First-principles data

[PBE0-D3(BJ)//ωB97X-D3(BJ)] the gas-phase dissociative electron attachment e⁻ + HfMeCl3 → HfCl3 + CH3⁻ (remark: not checked against measurements): thermochemical threshold energy at 0 K = 3.39 eV
[harmonic transition-state theory on RPBE//rev-vdW-DF2] the reaction CHCCHCCH* → CHCCH* + CHC* on Si-terminated PtSi(011) (axes b < a < c) (remark: a much lower path may exist): log10 of the forward rate constant in s⁻¹ (200 °C) = -7.9, log10 of the forward rate constant in s⁻¹ (300 °C) = -4.1, log10 of the forward rate constant in s⁻¹ (400 °C) = -1.4, log10 of the backward rate constant in s⁻¹ (300 °C, per site at unit coverages) = -4.9
[RPBE on rescaled r2SCAN geometries] Ir [Fm-3m], unsupported (100) film with a thickness of 3.08 nm, made, 16-layer slab (remark: not checked against measurements): excess energy over the bulk crystal (0 K) = 0.155 eV/atom, excess energy per nominal surface area (0 K) = 2.62 J/m²
[PBE0-D3(BJ)] gaseous CH2CHCCH: dipole moment = 0.43 D, HOMO energy = -7.22 eV, calculated HOMO-LUMO gap = 6.16 eV, zero-point energy = 161.0 kJ/mol, standard entropy at 298 K = 277 J/(mol K)
[PBEsol (partly with r2SCAN force constants) + T-matrix and Boltzmann transport] alpha-Al2O3, Ni-on-Al substitution, defects with charge -1 and 2 unpaired electrons, no phonon scattering by free carriers, mean over crystal directions (remark: the same calculation in r2SCAN missed its lab check on dopants that give free carriers; the defect's scattering is probably a little low; leaves out scattering by the defect's spin or reorientation): threshold defect concentration (lowering the lattice thermal conductivity at 300 K by 10%) = 6.1e+19 cm⁻³
[rev-vdW-DF2] the reaction Al(CH3)2Cl* + RhCl(PF3)2* → Al(CH3)2Cl2* + Rh(PF3)2* on Al/Rh-terminated RhAl(110) (remark: this method missed its lab check; only an estimate, as no saddle converged; further bonds break past the saddle): activation barrier from the separately adsorbed reactants = 1.38 eV
[DFT-r2SCAN] low-density non-crystalline InGaZnO4 (mass density 5.24 g/cm³), 11 O atoms (those within 4 Å of the defect) at an O vacancy (charge 0; the missing O was bonded to 1 In and 2 Zn; nearest metals In at 1.7 Å, Zn at 1.7 Å, Zn at 2.9 Å, Ga at 3.1 Å and Ga at 3.3 Å) (remark: not checked against measurements; a learned potential made the glass): mean initial-state O 1s binding-energy shift (relative to the same atoms without the defect) = 0.11 eV
[rev-vdW-DF2//r2SCAN+rVV10] clean W(110), reaction MeSH → CH3S* + H* (by C-H scission; MeSH = methanethiol), in-plane cell area 1.13 nm² (remark: r2SCAN+rVV10 missed its lab check on barriers): activation barrier (from the adsorbed state) = 0.74 eV, transition-state energy (relative to the separated reactants) = -0.90 eV
[ωB97M-V/C-PCM//B3LYP-D4] the aqueous cleavage of the Ge-Si bond of GeF3-SiH3 (a cluster model of SiGe) by F⁻, 3 further explicit waters, etchant at 1 mol/L, associative path (remark: this method missed its lab check): Gibbs energy of the reactant complex relative to the separated reactants (25 °C) = 49.1 kJ/mol, Gibbs energy of the first intermediate relative to the separated reactants (adduct, 25 °C) = -23.5 kJ/mol, Gibbs energy of the second transition state relative to the separated reactants (Ge-O forms, 25 °C) = -19.1 kJ/mol, Gibbs energy of the second intermediate relative to the separated reactants (adduct, 25 °C) = -16.9 kJ/mol, Gibbs energy of the third transition state relative to the separated reactants (Ge-Si breaks and 2 H transfers, 25 °C) = 133.3 kJ/mol, Gibbs energy of the product complex relative to the separated reactants (25 °C) = -50.7 kJ/mol
[RPBE on rescaled r2SCAN geometries] Cu [Fm-3m], Si_Cu–Cl_Cu defect pair, 108 atoms in the defect-free supercell (remark: the same calculation in r2SCAN missed its lab check on indium's pairs in Cu and Ag): binding energy (of the most stable configuration found, positive if they attract) = 0.074 eV
[r2SCAN-D4//ωB97X-D3(BJ)] the gas-phase dissociation RhH(OAc)2 → Rh(OAc)2 + H (remark: not checked against measurements): bond dissociation energy at 0 K = 2.69 eV
[rev-vdW-DF2//r2SCAN+rVV10] initially clean GaN(10-10) with 3.0 adsorbed HCl molecules per nm², 0.99 nm² slab cell: shift of the vacuum level from the unmodified surface (against the potential deep in the slab) = 1.02 eV
[RPBE on r2SCAN geometries] clean Pt(111), one impact of a neutral 14.3 eV Xe atom, polar angle of incidence 45°, impact parameters of 1.08 Å and 1.87 Å with respect to two first-layer Pt atoms, surface temperature 0 K, evaluated when the force on the projectile peaks (remark: not checked against measurements; one trajectory, not a mean): potential energy (relative to the slab at rest and the projectile far away) = 7.11 eV
[rev-vdW-DF2] Al(CH3)F2 adsorbed on Mo(110) (remark: some starts fell apart, so it may be short-lived): zero-point energy change on adsorption = 0.01 eV, net Bader charge on the adsorbate = -0.36 e, work function change on adsorption (one adsorbate per 1.12 nm²) = 0.02 eV, highest harmonic wavenumber of the adsorbate = 3026 cm-1
[DFT-HSE06] an O vacancy with added N near the interface of amorphous Al2O3 on amorphous In3GaZn2O8, 0.4 Å into the amorphous In3GaZn2O8 from interface 1 (remark: one site in one model; one charge is only metastable; the glass itself may hold the carrier; this method missed its lab check): transition level above valence band of amorphous In3GaZn2O8 (0/-1) = 2.33 eV
[r2SCAN+rVV10] Tb-substituted m-phase Hf0.5Zr0.5O2 (P21/c) with a Tb cation fraction of 12.5% and a compensating O-vacancy fraction of 3.12%, fully relaxed, single Hf14Zr14Tb4O62 SQS: mean static permittivity (at fixed strain) = 18.3, lowest principal static permittivity (at fixed strain) = 15.7, middle principal static permittivity (at fixed strain) = 18.8, highest principal static permittivity (at fixed strain) = 20.4